Cu6In2N (Fm-3m) by r²SCAN (remark: doubtful) -> density of states N(E) averaged over approximately EF ± 0.2 eV 0.462 states/eV per atom
ZnGePAs (R3m), at 4 GPa by LDA -> density of states N(E) averaged over approximately EF ± 0.2 eV 0.072 states/eV per atom